Calculated properties

We ran HISS on interstitial O near the interface of amorphous Al2O3 on amorphous InGaZn4O7 (5.7 Å into the amorphous InGaZn4O7 from interface 1, bonded to 1 Ga + 2 Zn at charge +1, bonded to 3 Ga at charge -2) (remark: one site in one model; the defect moves or rebonds away from this site; the same calculation in HSE06 missed its lab check) and found that its transition level above valence band of amorphous InGaZn4O7 (+1/0) is 1.57 eV.

When O vacancy with added N near the amorphous HfO₂/amorphous InGaZn₄O₇ interface (0.9 Å into the amorphous InGaZn4O7 from interface 2) is calculated with r2SCAN (remark: one site in one model; a metastable level in HSE06; the glass itself may hold the carrier; the defect moves or rebonds away from this site; includes a wider rearrangement of the stack; the same calculation in HSE06 missed its lab check), the transition level above valence band of amorphous InGaZn4O7 (+3/+2) is 1.06 eV.